Simulation summary

When the (100) surface of CsBi2F7 (Cmmm) (10.9 Å film) is calculated with r²SCAN+SOC, the electron affinity (EA) is 3.68 eV. We ran r²SCAN on a Mo-on-Sn substitution in rutile SnO2 (P4_2/mnm, tetragonal) (1 in 8) (remark: doubtful) and found that its ΔE_sub is -0.14 eV. We ran LDA on Sn2TiO4 (P4_2/mbc, tetragonal) (remark: doubtful: it includes the strain energy of another functional's geometry) and found that its E_f is -2.38 eV atom⁻¹. When Li17CoO18 (R3m, rhombohedral) (far pair) is calculated with MACE-MPA-0 (machine-learned potential) (remark: doubtful: the cells may differ in a second way, such as a distortion that only some of them made, so their differences needn't come from the stated change), the E_int of the pair (< 0 for attraction) is -2.681 eV. We ran GGA-PBEsol on a (100) slab of MoCoNi2 (I4/mmm, tetragonal) (5.2 Å film) and found that its density of electronic states g(E) within roughly 0.2 eV on either side of the Fermi level is 1.273 states/eV per atom, its spin polarization near the Fermi level is -26.53 % and its maximum local spin moment is 1.228 Bohr magnetons. When a neutral V vacancy in V2WB6 (P6/mmm) (27-atom cell, from the pure elements) is calculated with SevenNet-0 (machine-learned potential), the E_f is 1.56 eV. We ran HSE on Ca2Ag (I4/mmm, tetragonal) and found that its density of electronic states g(E) within roughly 0.2 eV on either side of the Fermi level is 0.730 states/eV per atom and its avg. Fermi velocity vF is 5.398 10⁵ m/s. When a Na-on-W substitution in tetragonal BaWO4 (1 in 8) is calculated with GGA-PBEsol, the net spin magnetic moment per cell is 5 Bohr magnetons and the maximum local spin moment is 0.673 Bohr magnetons. We ran vdW-DF-cx on a neutral Ca vacancy defect in CaYZn4 (Immm, orthorhombic) (24-atom cell) and found that its density of electronic states g(E) within roughly 0.4 eV on either side of the Fermi level is 0.650 states/eV per atom. We ran GGA-PBEsol on a (11-20)-oriented slab of PtNiO2 (about 7 Å thick (on the ordered crystal's own axes), with Cr for the outermost Ni) and found that its density of electronic states g(E) within roughly 0.2 eV on either side of the Fermi level is 0.412 states/eV per atom and its spin polarization near the Fermi level is 55.43 %. When a (11-20) slab of BaMoF6 (R-3m, rhombohedral) (3.7 Å film) is calculated with r²SCAN, the maximum local spin moment is 1.255 Bohr magnetons. When the (001) surface of KAlS2 (C2/c) (5.1 Å film) is calculated with r²SCAN (remark: doubtful: the cells may differ in a second way, such as a distortion that only some of them made, so their differences needn't come from the stated change), the surface energy per unit area is 0.33 J/m^2. When W4Te5S3 (Cm, monoclinic) is calculated with vdW-DF-C09, the volume is 22.2 A^3/atom. Experiment gives GaSe (phase not stated) an electron affinity of 3.35 eV. We ran r²SCAN+D3(BJ) on a sheet of δ-GaSe (P63mc) (2 layers) and found that its electron affinity (EA) is 3.66 eV. When a Ni-on-Pd substitution in PdCuAl2 (Fm-3m, cubic) (1 in 8) is calculated with rMS-RPBEl (remark: doubtful: it includes the strain energy of another functional's geometry), the ΔE_sub is 0.61 eV. When a (001) slab of BiF2Cl (Cmcm, orthorhombic) (10.8 Å film) is calculated with vdW-DF3-opt1 (remark: doubtful: it includes the strain energy of another functional's geometry), the surface energy per unit area is 0.45 J/m^2. When a Te-on-As substitution in Ga6N2P3As (P3m1, trigonal) (1 in 4) is calculated with HSE (remark: doubtful), the net spin magnetic moment per cell is 0.000 Bohr magnetons and the maximum local spin moment is 0.000 Bohr magnetons. When a Ge-on-Sb substitution (site 2 of 4) in a sheet of Sb4Se3Te3 (1 in 8) is calculated with LDA (remark: doubtful), the electron work function is 5.42 eV. When a (010) slab of Zr3Zn4In2 (C2/m, monoclinic) (4.4 Å film) is calculated with HSE, the electron work function is 4.26 eV. When a Ra-on-K substitution in rhombohedral KNbO3 (1 in 7) is calculated with r²SCAN+rVV10, the computed widest gap in the density of states around EF is 2.094 eV and the computed energy of the lowest unoccupied state relative to the highest occupied state is 0.000 eV. When a (110) slab of Cs2ZrCl4Br2 (C2/m, monoclinic) (12.7 Å film) is calculated with HSE, the computed direct band gap is 4.554 eV. We ran HSE on the (100) surface of Be3ZnO4 (I-42m) (8.0 Å film) and found that its ionisation energy is 7.60 eV. When EuAuZn2Ge (Fmm2, orthorhombic) is calculated with GGA-PBEsol, the volume is 19.2 A^3/atom. When a (010) slab of CsHO (Pnma, orthorhombic) (8.6 Å film) is calculated with HSE, the electron affinity (EA) is 0.73 eV. We ran r²SCAN on the (100) surface of ZrNi2In5 (I4/mmm) (4.3 Å film) and found that its surface energy per unit area is 1.12 J/m^2. When a (110) slab of Sc2RuSn (P4/mmm, tetragonal) (9.1 Å film) is calculated with r²SCAN+SOC (remark: doubtful), the density of electronic states g(E) within roughly 0.2 eV on either side of the Fermi level is 0.755 states/eV per atom. When the (110) surface of VPd2Cu (P4/mmm) (3.8 Å film) is calculated with r²SCAN, the surface energy per unit area is 1.83 J/m^2. When a neutral Ni-on-Al antisite in FeCoNiAl (F-43m) (32-atom cell) is calculated with HSE, the density of electronic states g(E) within roughly 0.4 eV on either side of the Fermi level is 0.179 states/eV per atom, the spin polarization near the Fermi level is 26.35 % and the maximum local spin moment is 3.436 Bohr magnetons. When a neutral Pt vacancy (site 4 of 5) in VCoPt14 (P4/mmm) (32-atom cell) is calculated with r²SCAN, the density of electronic states g(E) within roughly 0.4 eV on either side of the Fermi level is 1.034 states/eV per atom, the spin polarization near the Fermi level is -7.15 %, the net spin magnetic moment per cell is 5.508 Bohr magnetons and the maximum local spin moment is 2.300 Bohr magnetons. When LaY5Sb6 (C2/m, monoclinic) is calculated with GGA-PBEsol, the bulk modulus K is 64 GPa. When a (110) slab of CaAuAgIn (F-43m, cubic) (9.8 Å film) is calculated with HSE (remark: doubtful: it includes the strain energy of another functional's geometry), the surface energy per unit area is 0.65 J/m^2. When a vanadium-on-Cu substitution in stannite Cu2ZnSnSe4 (1 in 8) is calculated with GGA-PBEsol (remark: doubtful: the moment doesn't fit the electron count, so bands are partly filled on this k-mesh), the net spin magnetic moment per cell is 2.432 Bohr magnetons and the maximum local spin moment is 1.950 Bohr magnetons.